Calculated properties

| Formula | System | Functional | Remark | Electron binding energy of occupied level 9, numbered downward from the highest with degenerate levels taken together [eV] | Electron binding energy of occupied level 10, numbered downward from the highest with degenerate levels taken together [eV] |
|---|---|---|---|---|---|
| gaseous Ge(NH2)4 | name: tetraaminogermane | G0W0@ωB97X-D3(BJ)//ωB97X-D3(BJ) | not checked against measurements | 26.1 | 27.1 |